DFT results

crystal; symmetry; case; theory; result; measured
Ni₂Pd₂Si; Cmmm; superlattice with a 1 + 1 repeat; WC; DOS within ~0.4 eV of EF 0.793 states/eV per atom; -
AgInSe₂; Pmn2₁; -; WC; DOS within ~0.4 eV of EF 0.099 states/eV per atom; -
MoWRhCo; Pmmm; superlattice with a 1 + 1 repeat; DFT (r2SCAN); DOS within ~0.4 eV of EF 0.681 states/eV per atom; -
CuGeAsTe; R3m; -; DFT (PBEsol); DOS within ~0.4 eV of EF 0.296 states/eV per atom; -
Zr₂SiGe; Pmc2₁; superlattice with a 1 + 1 repeat; DFT (PBEsol); DOS within ~0.4 eV of EF 0.303 states/eV per atom; -
Ti2ZnN; Cmcm; -; DFT (r2SCAN); DOS within ~0.4 eV of EF 0.510 states/eV per atom; -
Zn₂SeS; P4/nmm; superlattice with a 4 + 4 repeat; DFT (r2SCAN); DOS within ~0.4 eV of EF 0.196 states/eV per atom; -
UAsS; P4/nmm; -; DFT (PBEsol); "DOS within ~0.4 eV of EF 1.605 states/eV per atom; degree of spin polarisation around EF 69.05 %; highest spin magnetic moment among all atomic sites 1.855 μ_B"; ordered moment = 1.14 μB (for U, neutron diffraction)